Calculated properties

Formula  System  Method  Remark  Initial-state ΔBE(In 1s) vs. the In mean in the defect-free film [eV]  ΔE_B(In 1s, initial state) with respect to the same site in the defect-free cell [eV]
amorphous phase of InGaZnO4 (270 K/ps quench)  In atom (with a share of the trapped electrons; neighbours O at 2.04, 2.05, 2.23, 2.35 and 2.49 Å; nearest metal Ga at 3.00 Å; 2.1 Å from the defect) at an O vacancy (charge 0; the missing O was bonded to 2 In and 2 Zn; nearest metals Zn at 1.7 Å, In at 1.9 Å, In at 2.1 Å, Zn at 2.6 Å and Zn at 3.2 Å)  r²SCAN  not checked against measurements; a learned potential made the glass; with the core hole its sign may differ  0.57  0.54